First-principles data

potassium lead copper chloride (K2PbCuCl6) (P21/c)
functional: r²SCAN+U+rVV10
mean Bader atomic volume of potassium: 20.9 Å³
mean Bader atomic volume of lead: 23.2 Å³
mean Bader atomic volume of copper: 10.7 Å³
mean Bader atomic volume of chlorine: 31.2 Å³